Calculated properties

formula & system & theory & minimum Ta–O interatomic distance in charge state 0 [Å] & minimum Ta–O interatomic distance in charge state -1 [Å] \\
\hline
hexagonal La$_{2}$O$_{3}$ & Ta interstitial & r²SCAN & 2.27 & 2.29 \\